Computed values

Q: What does PET-OMAD-S (machine-learned potential) give for Pb3SeTe2 (Pmmn)?
A: The mean atomic volume is 31.8 Å3/atom.

Task: estimate the GGA-PBEsol result for the (0001) facet of 9R lithium metal (R-3m) (14.9 Å film).
Answer: surface energy γ 0.55 J/m²

Task: estimate the MGGAC result for the (0 0 1) facet of CsTl2NbTe4 (I-42m) (18.0 Å film).
Answer: ionisation energy 5.75 eV

Task: estimate the vdW-DF2 result for VCr4Mo2 (C2/m).
Answer: electronic DOS in a window of about ±0.4 eV centered on the Fermi energy 0.678 states/eV per atom

Task: estimate the r²SCAN+rVV10 result for the point defect I_Te (site 4 of 4) in NbWMo2Te8 (P-6m2) (1 in 32).
Answer: unit-cell parameter a 3.583 angstrom, length of lattice vector c 28.11 angstrom, doped-site bond distance d_avg, averaged over the 3 nearest neighbours 2.771 angstrom and atomic volume change ΔΩ/Ω_0 -0.184 %

Q: What does N12 give for the point defect V_Sn (q = 0) in Zr2Sn (I4/mcm) (24-atom cell)?
A: The electronic DOS in a window of about ±0.4 eV centered on the Fermi energy is 0.774 states/eV per atom.

Task: estimate the SOGGA result for the (1 0 1) facet of Zr2Co2Sn (P4/mbm) (11.9 Å film) (remark: doubtful: it includes the strain energy of another functional's geometry).
Answer: surface energy γ 2.06 J/m²

Q: What does r²SCAN give for the point defect V_Ba (q = 0) (6-fold site) in 6H hexagonal perovskite Ba3SrTa2O9 (30-atom cell)?
A: The average outward movement of the atoms coordinating the defect site is 0.145 angstrom and the largest displacement of a host atom is 0.260 angstrom.

Task: estimate the GGA-PBEsol result for a neutral La vacancy in LiLa2RuO6 (P21/c) (40-atom cell, from the pure elements) (remark: not the ground state).
Answer: formation energy E_f 9.86 eV

Task: estimate the HSE result for SrEuMg2Bi4 (Cmcm).
Answer: total magnetic moment per atom 0.88 μB/atom

Q: What does optB86b-vdW give for the point defect Re_Mo (site 6 of 7) in Nb3Mo13 (Amm2) (1 in 26)?
A: The electronic DOS in a window of about ±0.4 eV centered on the Fermi energy is 0.582 states/eV per atom.

Q: What does HSEsol give for a (001) film of Ca2CdO3 (about 10 Å thick ({110} on the underlying cubic axes), with Sr for the outermost Ca)?
A: The calculated smallest valence-to-conduction band gap at the same k-point is 2.305 eV.

Task: estimate the GGA-PBEsol result for CoPtZn2 (Fm-3m).
Answer: heat of formation -0.27 eV per atom

Q: What does r²SCAN give for In substituting for Ge (site 1 of 2) in LaGe2TaO8 (I-4) (1 in 4)?
A: The doped-site bond distance d_avg, averaged over the 4 nearest neighbours is 2.160 angstrom and the atomic volume change ΔΩ/Ω_0 is 11.53 %.

Q: What does OFR2 give for a (010) film of PdNi2P (about 8 Å thick (on the ordered crystal's own axes), with Pt for the outermost Pd)?
A: The electronic DOS in a window of about ±0.2 eV centered on the Fermi energy is 0.624 states/eV per atom.

Task: estimate the HSE result for TaGaOBr2Cl2 (P1) (remark: doubtful: it includes the strain energy of another functional's geometry).
Answer: formation energy referenced to the C2 phases of TaGaOCl4 and TaGaOBr4 0.607 meV per atom

Q: What does optB86b-vdW give for the point defect V_Y (q = 0) in K2YBiS4 (P2/m) (32-atom cell)?
A: The calculated maximum bandgap in the neighbourhood of the Fermi energy is 2.200 eV and the calculated energy gap between occupied and unoccupied states is 0.000 eV.

Task: estimate the GGA-PBEsol result for the (0 1 0) facet of Hf2Ti3Ge4 (P21/c) (10.3 Å film).
Answer: surface energy γ 2.31 J/m²

Q: What does r²SCAN give for the point defect Cu_i (q = 0) in KBaVF6 (P3m1) (27-atom cell)?
A: The calculated maximum bandgap in the neighbourhood of the Fermi energy is 1.117 eV and the calculated energy gap between occupied and unoccupied states is 0.302 eV.

Task: estimate the GGA-PBEsol result for the (1 0 0) facet of Hf2Mo3Ge4 (P21/c) (12.8 Å film).
Answer: work function 4.57 eV

Task: estimate the GGA-PBEsol result for Ti6Ni2N (C2/m).
Answer: lowest optical phonon frequency at Γ (imaginary shown as negative) 110.5 1/cm

Q: What does HSEsol give for a sheet of Hf2Ti2VSe10 (C2/m) (2 layers)?
A: The calculated E_gap is 0.00 eV.

Task: estimate the GGA-PBEsol result for the point defect Si_Ge (q = 0) in HfGe2SiO8 (C2/m) (24-atom cell, from the pure elements).
Answer: formation energy E_f -2.61 eV

Task: estimate the GGA-PBEsol result for SrCaAuP (Cm) (remark: doubtful: it relaxed to a cell whose proportions differ from the given one's by over 8%).
Answer: K_0 33 GPa